DFT results

| compound | space group | system | method | remark | formation energy [eV] |
|---|---|---|---|---|---|
| Ag2CuAlSe4 | I-4 | neutral Ag vacancy (site 1 of 2), 32-atom cell, from the pure elements | MACE-MPA-0 (machine-learned potential) | - | 0.9 |
| trigonal ordered In₀.₅Al₀.₅As₀.₅Sb₀.₅ | P3m1 | neutral antisite As on the Sb sublattice (As_Sb) (next to 4 In), 32-atom supercell, elemental reference states | optB88-vdW | doubtful: it includes the strain energy of another functional's geometry | -0.5 |
| hexagonal Ge₃Ir₂Ti₃ | P6̄2m | neutral antisite Ti on the Ir sublattice (Ti_Ir), 24-atom supercell, elemental reference states | HSE06 hybrid DFT | doubtful: it includes the strain energy of another functional's geometry | 2.1 |
| tetragonal ordered AlAs₀.₂₅Sb₀.₇₅ | I4̄2m | neutral As vacancy defect (Vac_As), 32-atom supercell, elemental reference states | optB86b-vdW | doubtful: it includes the strain energy of another functional's geometry | 3.5 |